DFT results

At the DFT (PBEsol) level, F migration by the interstitial mechanism in alpha-quartz GeO2 (P3121) (path: the lowest for long-range travel along one line, charge +1) (remark: a rival form or path lies close; not checked against measurements) shows a lowest eigenvalue of the saddle-point elastic dipole tensor relative to the orientation-averaged ground state (positive for lattice expansion) of -1.5 eV, a middle principal value of the elastic dipole difference between the transition state and the orientational average of the ground state, positive for expansion of -0.6 eV and a ΔP$_{max}$, largest principal elastic dipole of the transition state after subtracting the orientation-averaged ground-state dipole (positive for dilatation of the crystal) of 5.0 eV.